At the r²SCAN+rVV10 level, Na-Sc co-doped wurtzite ZnO with 4.17% Na and 4.17% Sc on the cation sites (stress-free, one quasi-random Zn44Na2Sc2O48 cell) (remark: not checked against measurements) shows a thickness-extensional coupling factor squared, k_t² of 11.0 %.

According to r²SCAN+rVV10, Be-Hf co-doped wurtzite AlN with 16.7% Be and 16.7% Hf on the cation sites (stress-free, one quasi-random Al32Be8Hf8N48 cell) (remark: this method missed its lab check) has a thickness-extensional coupling factor squared, k_t² of 14.3 %.

At the PBEsol level, w-Al₀.₆₇Sc₀.₃₃N:Ga with Ga at 33.3% of cation sites (stress-free, one quasi-random Sc16Al16Ga16N48 cell) (remark: the same calculation in r2SCAN+rVV10 missed its lab check) shows a thickness-extensional coupling factor squared, k_t² of 15.1 %.

At the r²SCAN+rVV10 level, Mg-Ti co-doped wurtzite AlN with 4.17% Mg and 4.17% Ti on the cation sites (stress-free, one quasi-random Al44Mg2Ti2N48 cell) (remark: this method missed its lab check) shows a thickness-extensional coupling factor squared, k_t² of 7.8 %.

According to r²SCAN+rVV10, wurtzite AlN with La on 33.3% of the cation sites ((0001) film at -1% biaxial strain, one quasi-random Al32La16N48 cell) (remark: this method missed its lab check) has a thickness-extensional coupling factor squared, k_t² of 2.5 %.

According to LDA, w-Ga₀.₇₅Sc₀.₂₅N:Gd with Gd at 12.5% of cation sites (stress-free, one quasi-random Ga30Sc12Gd6N48 cell) (remark: not checked against measurements) has a thickness-extensional coupling factor squared, k_t² of 15.7 %.

According to LDA, GaN (wurtzite), Zr content 18.8% of cation sites, compensating cation vacancies 6.25% of cation sites (stress-free, one quasi-random Ga36Zr9N48 cell) (remark: not checked against measurements) has a thickness-extensional coupling factor squared, k_t² of 1.5 %.

According to PBEsol, hexagonal wurtzite Al₀.₆₇Sc₀.₃₃N with 2.08% anion-site P doping (stress-free, one quasi-random Al32Sc16PN47 cell) (remark: the same calculation in r2SCAN+rVV10 missed its lab check) has a thickness-extensional coupling factor squared, k_t² of 21.7 %.

According to r²SCAN+rVV10, wurtzite Al₀.₆₇Sc₀.₃₃N with Mg on 4.17% of the cation sites and O on 4.17% of the anion sites (stress-free, one quasi-random Al30Sc16Mg2N46O2 cell) (remark: this method missed its lab check) has a thickness-extensional coupling factor squared, k_t² of 26.5 %.

At the HSE06 level, wurtzite BeO with Mg on 25% of the cation sites (stress-free, one quasi-random Be36Mg12O48 cell) (remark: not checked against measurements) shows a thickness-extensional coupling factor squared, k_t² of 5.5 %.

According to LDA, Mg-Zr co-doped wurtzite AlN with 25% Mg and 25% Zr on the cation sites (stress-free, one quasi-random Al24Mg12Zr12N48 cell) (remark: the same calculation in r2SCAN+rVV10 missed its lab check) has a thickness-extensional coupling factor squared, k_t² of 36.0 %.

According to PBEsol, w-AlN:Nd with Nd at 33.3% of cation sites (stress-free, one quasi-random Al32Nd16N48 cell) (remark: the same calculation in r2SCAN+rVV10 missed its lab check) has a thickness-extensional coupling factor squared, k_t² of 7.9 %.